Computed values

1. orthorhombic Al₄AgPt₂Ru (Pmmm, orthorhombic): DFT-HSE06 enthalpy of formation -0.82 eV per atom
2. monoclinic Ge₁₀SSeTe₈ (C2/m, monoclinic): PET-OMat-S (machine-learned potential) enthalpy of formation -0.08 eV per atom
3. tetragonal VNa₂AgSe₄ (I-42m, tetragonal): DFT-PBEsol enthalpy of formation -0.60 eV per atom
4. hexagonal SnTi₄SiC₂ (P-6m2, hexagonal): PET-OMat-S (machine-learned potential) enthalpy of formation -0.78 eV per atom
5. orthorhombic KAsHf₂O₆ (Amm2, orthorhombic): DFT-PBEsol enthalpy of formation -2.68 eV per atom
6. Sn4BiAs2 (P1): DFT-PBEsol enthalpy of formation 0.02 eV per atom
7. trigonal CdMg₂S₂Te (P3m1, trigonal): DFT-PBEsol enthalpy of formation -0.94 eV per atom
8. MoNi3Si5 (P3m1): RPA@r2SCAN enthalpy of formation -0.17 eV per atom
9. MgSc3S (Cmmm): BEEF-vdW enthalpy of formation -0.68 eV per atom
10. cubic Zn₆CuPtBa₂ (Fm-3m, cubic): AM05 (remark: doubtful: it includes the strain energy of another functional's geometry) enthalpy of formation -0.20 eV per atom
11. WPt4 (I4/m): OFR2 (remark: doubtful: it includes the strain energy of another functional's geometry) enthalpy of formation -0.27 eV per atom
12. tetragonal Al₃Cu₂Ni₂ (I4mm, tetragonal): DFT-HSE06 enthalpy of formation -0.44 eV per atom
13. Mg2HfAsO6 (R3): DFT-PBEsol enthalpy of formation -2.50 eV per atom
14. tetragonal manganese mononitride (I4/mmm, tetragonal): RPA@PBEsol (remark: doubtful: it includes the strain energy of another functional's geometry) enthalpy of formation -0.24 eV per atom
15. tetragonal SnV₂ (I4/mmm, tetragonal): PET-OMat-S (machine-learned potential) enthalpy of formation -0.06 eV per atom
16. rhombohedral KGdS₂ (R-3m, rhombohedral): DFT-PBEsol enthalpy of formation -1.92 eV per atom
17. TiCo4Pt (F-43m): SevenNet-l3i5 (machine-learned potential) enthalpy of formation -0.30 eV per atom
18. MgZn4S4Te (Imm2): DFT-PBEsol enthalpy of formation -0.79 eV per atom
19. tetragonal Al₂CuAgTe₄ (I-4, tetragonal): SG4 enthalpy of formation -0.24 eV per atom
20. tetragonal Al₃MoTi₄ (P4/mmm, tetragonal): DFT-r2SCAN enthalpy of formation -0.36 eV per atom
21. orthorhombic Pt₄Co₂Fe₃Mn (Pmm2, orthorhombic): DFT-r2SCAN enthalpy of formation -0.22 eV per atom
22. cubic Cu₃Mo (Pm-3n, cubic): optB88-vdW (remark: doubtful: it includes the strain energy of another functional's geometry) enthalpy of formation 0.54 eV per atom
23. CaTiPb2O6 (F-43m): WC (remark: doubtful: it includes the strain energy of another functional's geometry) enthalpy of formation -2.01 eV per atom
24. tetragonal Al₃NiPt₂ (P4/mmm, tetragonal): optPBE-vdW enthalpy of formation -0.83 eV per atom
25. tetragonal Al₂Hg₂Y (I4/mmm, tetragonal): DFT-PBEsol enthalpy of formation -0.36 eV per atom
26. orthorhombic Pt₂Co₄TaTi (Pmm2, orthorhombic): DFT (LDA) (remark: doubtful) enthalpy of formation -0.49 eV per atom
27. orthorhombic IrTaTi₂ (Ama2, orthorhombic): LAK (remark: doubtful: it includes the strain energy of another functional's geometry) enthalpy of formation -0.61 eV per atom
28. KInTe (Cmcm): DFT-HSE06 (remark: doubtful: it includes the strain energy of another functional's geometry) enthalpy of formation -0.78 eV per atom
29. triclinic Al₅Ni₄ (P-1, triclinic): DFT (LDA) (remark: doubtful: it includes the strain energy of another functional's geometry) enthalpy of formation -0.56 eV per atom
30. trigonal ZnWV (P3m1, trigonal): MACE-MPA-0 (machine-learned potential) enthalpy of formation 0.13 eV per atom
31. trigonal TlAg₂KSe₂ (P-3m1, trigonal): DFT (LDA) enthalpy of formation -0.43 eV per atom
32. orthorhombic SnVW₂S₈ (Imm2, orthorhombic): rev-vdW-DF2 enthalpy of formation -0.70 eV per atom